Simulation summary

r²SCAN+rVV10 gives a surface Hf atom (bonded to 6 O; 0.9 Å below the adsorbate-free surface's top heavy atom) beside reacted SiMe3Cl (split into C3H9Si (on O) and Cl (on Hf)) on bare monoclinic HfO2(001) (coverage 0.95 per nm²) (remark: the surface is metastable, as it has a lower form; other products may be lower) a Hf-O bond length (min) of 2.04 Å and a maximum Hf–O bond length of 2.26 Å.